NiPt5Fe6 (space group Immm) / EAM (force field) (remark: without LO-TO splitting) / highest Γ-point phonon frequency: 246 cm^-1
Al6As5Sb (space group P-4m2), Te dopant on an As site (site 3 of 3), 1 out of 20 / GGA-PBEsol / substitution energy: 1.01 eV
NiMn3Se6 (space group R-3) / HSE (remark: doubtful) / total magnetic moment per atom: 0.90 Bohr magnetons per atom
MgCdZn2Te4 (space group Amm2), In substituting for Zn, 1 in 8 / GGA-PBEsol / substitution energy: 0.95 eV
BiGa3Pt4Sr2 (space group C222), neutral Sr vacancy defect, 30 atoms per supercell / MS-PBEl / average DOS within approximately ±0.4 eV of the Fermi level: 0.455 states/eV per atom
AlGa3In3As7 (space group P1), neutral As-on-Ga antisite (site 2 of 3), relative to the pure elements, supercell of 28 atoms / r²SCAN / formation enthalpy: 2.27 eV
Ba7F12Cl2 (space group P-6), Te dopant on a Cl site (18-fold site), 1 out of 4 / r²SCAN (remark: doubtful) / highest spin magnetic moment among all atomic sites: 0.745 μ_B
Ag2PdMg4 (space group R-3m), Cd dopant on an Ag site, 1 out of 8 / rev-vdW-DF2 (remark: doubtful: it includes the strain energy of another functional's geometry) / substitution energy: 0.20 eV